According to r²SCAN, NaLa(CO3)2 [Pmc21] (remark: signs depend on the cell's orientation) has an ionic contribution to the Pockels coefficient r42 of 2.25 pm/V, an ionic contribution to the Pockels coefficient r23 of 2.01 pm/V, an ionic contribution to the Pockels coefficient r51 of -0.50 pm/V, an ionic contribution to the Pockels coefficient r13 of -0.22 pm/V and an ionic contribution to the Pockels coefficient r33 of -0.38 pm/V.
According to r²SCAN, MgSnN2 [Pna21] has a valence band edge slope dE_v/dT at room temperature with fixed lattice parameters of 0.19 meV/K, a zero-point renormalization of the valence band maximum at fixed lattice parameters of 107 meV and a valence band edge shift at room temperature (fixed lattice) of 140 meV.
At the HSE level, the Sr 3d5/2 core level of GeLi2S4Sr [I-42m] shows a core-level-to-VBM binding energy difference of 131.43 eV.
According to r²SCAN, CdIn2GeN4 [I-42m] (at 300 K) has a cutoff frequency for 50% of the phonon heat transport in 100 nm grains of 86 cm^-1 and a cutoff frequency for 90% of the phonon heat transport in 100 nm grains of 168 cm^-1.
According to r²SCAN, Ba2YCu5S6 [C2/m] has a maximum polar-mode LO frequency ωLO of 386 cm^-1.
According to r2SCAN+U, HfO6TaV [P4_2nm] (600 K) has a median MFP of heat-carrying phonons of 17 nm, a median speed of heat-carrying phonons of 3.0 km s⁻¹ and a median heat-carrier lifetime of 4.5 ps.
According to r²SCAN, La2LiO6Os [P2_1/c] has a cell volume per atom of 12.4 A^3/atom.
At the r2SCAN+rVV10 and r2SCAN level, In4P4SZn [R3m] shows a single-crystal elastic constant C11 of 122 GPa, a single-crystal elastic constant C12 of 48.9 GPa, a single-crystal elastic constant C13 of 40.9 GPa, a single-crystal elastic constant C33 of 130 GPa, a single-crystal elastic constant C44 of 28.3 GPa and a single-crystal elastic constant C14 of -10.9 GPa.
At the r2SCAN+U level, MnInCrO4 [Imma] shows a single-axis rms displacement u_rms (Mn, 0 K) of 0.043 Å, a single-axis rms displacement u_rms (In, 0 K) of 0.033 Å, a single-axis rms displacement u_rms (Cr, 0 K) of 0.036 Å and a single-axis rms displacement u_rms (O, 0 K) of 0.052 Å.
At the r2SCAN + SOC level, CdCu2GeS2Se2 [C2] (remark: The undoped crystal's own electrons and holes change the coefficient by 10 μV/K or more up to 10¹⁸ per cm³ at 600 K and up to 10¹⁹ at 900 K, and the second set's often at heavier doping and lower temperature too. Those values, of which some even have their sign reversed, hang on the gap, and on giving electrons and holes the same relaxation time. r2SCAN usually makes a gap too narrow. HSE06 gives these bands a gap of 1.18 eV) shows an intrinsic σ/τ at room temperature of 0.00034 ×10¹⁸ per Ω m s, an intrinsic σ/τ at 600 K of 0.071 ×10¹⁸ per Ω m s and an intrinsic σ/τ at 900 K of 0.51 ×10¹⁸ per Ω m s.
According to r²SCAN, α-quartz-type GaAsO4 [P3121] has a F_vib(50 K) of 78 meV atom⁻¹, a F_vib(100 K) of 76 meV atom⁻¹, a F_vib(200 K) of 66 meV atom⁻¹, a F_vib(298 K) of 49 meV atom⁻¹, a F_vib(600 K) of -37 meV atom⁻¹ and a F_vib(1000 K) of -204 meV atom⁻¹.
According to r²SCAN, B2O5Pb2 [P1] (remark: signs depend on the cell's orientation) has a piezoelectric matrix element e31 (stress-charge form) of -0.17 C m⁻², a piezoelectric matrix element e32 (stress-charge form) of -0.27 C m⁻², a piezoelectric matrix element e33 (stress-charge form) of -0.02 C m⁻², a piezoelectric matrix element e34 (stress-charge form) of 0.25 C m⁻², a piezoelectric matrix element e35 (stress-charge form) of -0.07 C m⁻² and a piezoelectric matrix element e36 (stress-charge form) of 0.03 C m⁻².